Computed values

ordered Mg0.75Zn0.25S [Pm-3m] (under biaxial strain of -1.5% in the (001) plane) was studied in PET-OMAD-S+D3(BJ) (machine-learned potential), where its wavenumber of the lowest-lying optical phonon at the Brillouin zone centre (negative if imaginary) equals 55.60 cm^-1.
Te3Zr2 [R-3] (uniaxial strain ∥ [0001]: +1.5%) was studied in PBEsol, where its density of states within about 0.2 eV of the Fermi energy equals 0.476 states/eV per atom, its energy relative to the unstrained structure equals 0.958 meV per atom and its tension-positive uniaxial stress equals 0.901 GPa.
Within PBE+D3(BJ), AlInPSb [R3m] (lattice fixed to that of InGaPSb) (remark: doubtful: the gap is so narrow that the bands may be crossed or inverted) is found to have a computed VBM–CBM gap of 0.07 eV.
Within PET-OMAD-S (machine-learned potential), FO2Ta [P4/mmm] (uniaxial strain ∥ [110]: +0.75%) is found to have a volume of 15.2 Å3/atom.